DFT results

the aqueous cleavage of the Ti-N bond of Ti(OH)3-NHTi(OH)3 (a cluster model of the oxidised surface of a nitride of Ti) by NH2OH (by its O), 3 further explicit waters, etchant at 1 mol/L, a path on which the metal first binds the new group
functional: r2SCAN-D4/SMD//B3LYP-D4
remark: this method missed its lab check; no saddle was found, so a constrained structure stands in for it; includes the metal's uptake of water; the metal may hold too few waters; forms with a further bridge, which can be much lower, were left out
ΔG‡ for Ti-N bond cleavage via TS3 measured from the separated reactants at 25 °C: -15.0 kJ/mol

the aqueous cleavage of the Si-O bond of Si(OSiH3)F2-OSiH3 (a cluster model of SiO2) by water (helped by HF), 3 further explicit waters, etchant at 1 mol/L, associative path
functional: PBE0-D3(BJ)/SMD//B3LYP-D4
remark: this method missed its lab check; in ωB97M-V/SMD it lies below a neighboring minimum, so is no barrier from that side
TS3 free energy referenced to the free reactants (H transfer, 25 °C): 59.0 kJ/mol

rupture of the silicon–silicon bond in a Si(SiH3)F2-SiH3 cluster representing silicon by HF together with acetic acid in aqueous medium, 3 further explicit waters, etchant at 1 mol/L, its parts already together, associative path
functional: r2SCAN-D4/SMD//B3LYP-D4
remark: this method missed its lab check; in ωB97M-V/SMD it lies below a neighboring minimum, so is no barrier from that side
G_rel of the 3rd TS (2 H transfers, T = 25 °C, separated reactants as reference): 61.7 kJ/mol

the aqueous cleavage of the Si-O bond of Si(OH)3-OC2H5 (a cluster model of deposited SiO2) by HF2⁻, 3 further explicit waters, etchant at 1 mol/L, associative path
functional: r2SCAN-D4/SMD//B3LYP-D4
remark: this method missed its lab check; in ωB97M-V/SMD it lies below a neighboring minimum, so is no barrier from that side
ΔG‡ for Si-O bond cleavage via TS3 measured from the separated reactants at 25 °C: 17.4 kJ/mol